[PW91] ZnSnBr6, two-dimensional structure: valence band maximum below the vacuum level = 7.22 eV
[GGA-PBEsol] HfSeTe, two-dimensional structure, in-plane strain: +3%, biaxial (remark: doubtful): valence band maximum below the vacuum level = 4.80 eV
[PBE+D3(BJ)] gallium(II) sulfide, two-dimensional structure: valence band maximum below the vacuum level = 6.31 eV
[GGA-PBE] WMoO6, sheet (remark: doubtful): valence band maximum below the vacuum level = 8.85 eV
[PBE+D4] TlGaSSe, sheet (remark: doubtful): valence band maximum below the vacuum level = 5.69 eV
[PBE0@PBE] ordered Hf0.5Zr0.5S2, two-dimensional structure, in-plane uniaxial ε = +3%, ⊥ shortest lattice translation, other dimensions kept constant: valence band maximum below the vacuum level = 7.38 eV
[HSE] YInTe2Cl2, two-dimensional structure, in-plane strain: +1.2%, biaxial (remark: doubtful): valence band maximum below the vacuum level = 6.33 eV
[revPBE] zirconium nitride chloride, two-dimensional structure: valence band maximum below the vacuum level = 6.56 eV
[PBE+D3(BJ)] BeSiCS, two-dimensional structure (remark: doubtful): valence band maximum below the vacuum level = 4.56 eV
[HSE06@PBE] MoTe2, sheet: valence band maximum below the vacuum level = 4.92 eV
[r²SCAN+rVV10] MoSSe, sheet (remark: doubtful): valence band maximum below the vacuum level = 6.22 eV
[r²SCAN] CoBrCl, two-dimensional structure: valence band maximum below the vacuum level = 6.72 eV